First-principles data

thermal atomic layer deposition of Rh on Rh(111) from RhCl3 and (CH3)2NNH2, with RhCl3 dosed first (doses: 10 Pa for 2 s then 100 Pa for 10 s, with 5 s purges) was studied in a mean-field microkinetic model on r2SCAN+rVV10//rev-vdW-DF2 (worse than guessing on published processes) (remark: this model missed its lab check; the slab's lower magnetic state isn't used; no growth of Rh; that may be false, as this functional puts deposition too far uphill; not yet steady), where its net Rh growth per cycle at 200 °C equals 0.0067 atoms/nm².